Simulation summary

- AlRu<sub>3</sub>Fe<sub>2</sub> (P4/mmm): DFT-r2SCAN K<sub>0</sub> 234 GPa